Simulation summary

crystal, space group, functional, remark, result
LaCoB, P4/nmm, r2SCAN, -, highest magnetic moment on any atom 0.07 μB; magnetization 0.08 T; absolute DOS spin polarization at EF 3 %
Li2GeVO5, P4/nmm, r2SCAN, the magnetic order is undecided, highest magnetic moment on any atom 0.70 μB; magnetization 0.00 T; energy by which FM order is favored over the best competing order 0.0 meV per magnetic atom
Nb7TiLi24O32, Cm, r2SCAN, the magnetic order is undecided, highest magnetic moment on any atom 0.62 μB; magnetization 0.02 T; energy by which FM order is favored over the best competing order 0.0 meV per magnetic atom
LaCoSi, P4/nmm, r²SCAN+rVV10, the magnetic order is undecided, highest magnetic moment on any atom 0.83 μB; magnetization 0.00 T; absolute DOS spin polarization at EF 0.00 %; energy by which FM order is favored over the best competing order -3 meV per magnetic atom